Calculated properties

| formula | symmetry | case | functional | result |
|---|---|---|---|---|
| monoclinic MgY2F8 (magnesium yttrium fluoride) | #12 | - | r2SCAN | atomic volume 12.9 A^3/atom |
| monoclinic RbZnI3 (rubidium zinc iodide) | #12 | (001) slab, 17.5 Å thick layer | HSEsol | calculated energy band gap 4.25 eV |